First-principles data

* amorphous In-Zn oxide (In:Zn = 2:1), O atom (neighbours In at 2.11 Å (which has 5 O), In at 2.17 Å (6 O), In at 2.26 Å (5 O), Zn at 2.27 Å (5 O)), defect-free, quenched sample 5, 1 eV broadening, energy scale calibrated to ZnO's measured peak: LAK with a full core hole on r2SCAN geometries (remark: such values missed their lab check; a learned potential made the glass) photon energy at which the O K-edge absorption cross section first reaches 0.25 Mb 531.12 eV, centre of gravity of the oxygen K-edge X-ray absorption spectrum over 528–548 eV 537.97 eV, energy position of peak 1 of 2 in the O K-edge X-ray absorption near-edge structure 532.6 eV, O K-edge XAS peak position (peak 2 of 2) 538.6 eV
* amorphous Ga-Zn-O with Ga:Zn = 5:1, O atom (neighbours Ga at 1.91 Å (which has 5 O), Zn at 1.92 Å (5 O), Ga at 2.07 Å (5 O), Zn at 2.13 Å (5 O); 3.68 Å from the defect) at an O vacancy (charge 0; the missing O was bonded to 3 Ga; nearest metals Ga at 1.6 Å, Ga at 1.7 Å, Ga at 2.1 Å, Zn at 2.8 Å and Ga at 3.0 Å), convolved with a 1 eV broadening function, energies calibrated on the observed peak of ZnO: r2SCAN with a full core hole (remark: such values missed their lab check; a learned potential made the glass) photon energy at which the O K-edge absorption cross section first reaches 0.25 Mb 531.96 eV, centre of gravity of the oxygen K-edge X-ray absorption spectrum over 528–548 eV 539.08 eV, energy position of peak 1 of 2 in the O K-edge X-ray absorption near-edge structure 533.4 eV, O K-edge XAS peak position (peak 2 of 2) 540.3 eV